Calculated properties

Task: estimate the r²SCAN-D4//ωB97X-D3(BJ) result for vapor-phase SiCl$_2$ insertion into a bond of GeCl$_4$ producing GeCl$_3$SiCl$_3$ (remark: the same calculation in ωB97M-V missed its lab check on activation energies).
Answer: activation enthalpy at 298 K relative to the separated reactants on the singlet surface 13.3 kJ mol⁻¹

Q: What does PBE0-D3(BJ)//ωB97X-D3(BJ) give for the gas-phase reaction MoCl5 + HOSiH2OSiH2OH → Mo(OSiH2OSiH2OH)Cl4 + HCl (second reactant: a molecular model of a pair of neighbouring silanols; surface modeled: silica) (remark: not checked against measurements; a proton relay through the neighboring OH wasn't searched, and can be far lower)?
A: The enthalpic barrier at 298 K from infinitely separated reactants along the doublet reaction path is -12.2 kJ mol⁻¹.

Q: What does PBE0-D3(BJ)//ωB97X-D3(BJ) give for the gas-phase reaction of RhCl(CO)$_2$ with HI giving the oxidative-addition product RhHClI(CO)$_2$ (remark: the same calculation in ωB97M-V missed its lab check on activation energies)?
A: The activation enthalpy at 298 K relative to the separated reactants on the singlet surface is -55.1 kJ mol⁻¹.

Task: estimate the PBE0-D3(BJ) result for the gas-phase reaction Ti(OtBu)4 + H2 → TiH(OtBu)3 + tBuOH (remark: not checked against measurements; the saddle lies below the separated products).
Answer: enthalpy of activation at 298 K (one step, relative to separated reactants) 140.3 kJ mol⁻¹ and ΔS‡ (298 K, 1 bar), one step, relative to separated reactants -132 J/(mol K)

Q: What does PBE0-D3(BJ)//ωB97X-D3(BJ) give for the homogeneous gas reaction in which WOCl$_4$ and SiH(CH$_3$)$_3$ swap ligands to yield WH(O)Cl$_3$ and SiCl(CH$_3$)$_3$ (remark: not checked against measurements)?
A: The activation enthalpy at 298 K relative to the separated reactants on the singlet surface is 44.2 kJ mol⁻¹.

Q: What does ωB97M-V//PBE0-D3(BJ) give for the gas-phase reaction BH2(NEtMe) → BH3 + MeN=CHMe (remark: not checked against measurements; the saddle lies below the separated products)?
A: The single-step barrier height in enthalpy at 298 K is 206.4 kJ mol⁻¹, the one-step Gibbs energy of the transition state relative to the reactants at 298 K and 1 bar is 207 kJ mol⁻¹, the one-step Gibbs energy of the transition state relative to the reactants at 500 K and 1 bar is 207 kJ mol⁻¹ and the one-step Gibbs energy of the transition state relative to the reactants at 700 K and 1 bar is 206 kJ mol⁻¹.

Task: estimate the rev-vdW-DF2//PBE0-D3(BJ) result for the gas-phase reaction Al(CH3)BrCl → AlBr + CH3Cl (remark: the same calculation in ωB97M-V missed its lab check on main-group barriers).
Answer: activation enthalpy of an individual reaction step at 298 K 372.2 kJ mol⁻¹

Task: estimate the PW6B95-D3(BJ)//ωB97X-D3(BJ) result for the gas-phase abstraction Ir(MeCp)(chd) + OH → Ir(cyclo[C(CH2)CHCHCHCH])(chd) + H2O (chd: 1,3-cyclohexadiene) (remark: the same calculation in ωB97M-V missed its lab check on activation energies).
Answer: enthalpic barrier at 298 K from infinitely separated reactants along the doublet reaction path -16.4 kJ mol⁻¹

Task: estimate the ωB97M-V//ωB97X-D3(BJ) result for the gas-phase protolysis Ru(EtCp)(dmpd) + N2H4 → Ru(NH2NH)(EtCp) + Hdmpd (Hdmpd: 2,4-dimethyl-1,3-pentadiene, dmpd: 2,4-dimethylpentadienyl) (remark: this method missed its lab check on activation energies; the saddle lies below the separated products).
Answer: activation enthalpy at 298 K relative to the separated reactants on the singlet surface 88.7 kJ mol⁻¹

Task: estimate the CCSD(T)//PBE0-D3(BJ) result for the gas-phase reaction ZnEt2 + NH3 → ZnEt(NH2) + C2H6 (remark: not checked against measurements; the barrier from the reactants' complex may be much higher).
Answer: enthalpy of activation at 298 K (one step, relative to separated reactants) 104.4 kJ mol⁻¹

Task: estimate the ωB97M-V result for the gas-phase reaction AlH2(hfac) → Al(hfac) + H2 (hfac: hexafluoroacetylacetonate) (remark: this method missed its lab check on main-group barriers; the program warned about an electronic state).
Answer: activation enthalpy of an individual reaction step at 298 K 324.4 kJ mol⁻¹ and entropy of activation at 298 K and 1 bar for a single step 6 J/(mol K)

Q: What does CCSD(T)//PBE0-D3(BJ) give for the gas-phase reaction AlCl2(NHEt) → AlHCl2 + HN=CHMe (remark: not checked against measurements; the saddle lies below the separated products)?
A: The single-step barrier height in enthalpy at 298 K is 148.8 kJ mol⁻¹.

Q: What does r²SCAN-D4//PBE0-D3(BJ) give for the gas-phase reaction Sb(NiPr2)3 → Sb(NHiPr)(NiPr2)2 + propene (remark: not checked against measurements)?
A: The single-step barrier height in enthalpy at 298 K is 251.2 kJ mol⁻¹.

Task: estimate the CCSD(T)//ωB97X-D3(BJ) result for the gas-phase formation of MoO$_2$(NH$_2$NH)F and HF from MoO$_2$F$_2$ and N$_2$H$_4$ by protonolysis (remark: the same calculation in ωB97M-V missed its lab check on activation energies; the saddle lies below the separated products; its basis overbinds saddles with such heavy atoms, so the barrier is probably too low).
Answer: activation enthalpy at 298 K relative to the separated reactants on the singlet surface -2.1 kJ mol⁻¹

Task: estimate the r²SCAN-D4//ωB97X-D3(BJ) result for the gas-phase abstraction Ru(PhEt)(chd) + OH → Ru(cyclo[C(CHCH3)CHCHCHCHCH])(chd) + H2O (PhEt: ethylbenzene, chd: 1,3-cyclohexadiene) (remark: the same calculation in ωB97M-V missed its lab check on activation energies).
Answer: enthalpic barrier at 298 K from infinitely separated reactants along the doublet reaction path -90.0 kJ mol⁻¹

Q: What does r²SCAN-D4//PBE0-D3(BJ) give for the gas-phase reaction Hf(NMe2)4 + H2O → Hf(NMe2)3(OH) + HNMe2 (remark: not checked against measurements; the reactants first form a complex; the barrier from the reactants' complex may be much higher)?
A: The enthalpy of activation at 298 K (one step, relative to separated reactants) is -33.2 kJ mol⁻¹.